ScTaNb2Re2 (space group Imm2, no. 44) / r²SCAN / average DOS within approximately ±0.4 eV of the Fermi level 0.479 states/eV per atom / mixing energy relative to ScNb3Re2 and ScTa3Re2 in the Cm structure 17.07 meV atom⁻¹
bismuth arsenide (space group C2/m, no. 12), (100) facet, t_film = 7.2 Å / vdW-DF-cx / average DOS within approximately ±0.2 eV of the Fermi level 0.212 states/eV per atom
Al (space group Fm-3m), (001) surface, 4.0 Å film / r²SCAN / average nearest-neighbor distance 2.824 angstrom / z_max − z_min of the slab's atomic positions 2.029 angstrom / minimum atomic pair distance r_min 2.824 angstrom
Fe2Ni3 (space group R-3m, no. 166) / EAM (force field) / mean atomic volume 10.7 Å³/atom